* amorphous multicomponent oxide with In, Ga and Zn cations in a mole ratio of 1:3:6, O atom (bonded to 1 Ga and 3 Zn; 2.93 Å from the defect) at interstitial H (charge +1; as a hydroxyl; nearest metals Zn at 2.3 Å, Zn at 2.4 Å, Zn at 2.5 Å, Ga at 2.8 Å and Zn at 2.8 Å): r²SCAN (remark: not checked against measurements; a learned potential made the glass; without the cell's charged background, about 0.2 eV higher per unit of positive charge; with the core hole its sign may differ) initial-state O 1s binding-energy shift (relative to its element's mean in the defect-free film) 0.00 eV, initial-state O 1s binding-energy shift (relative to the same atom without the defect) 0.02 eV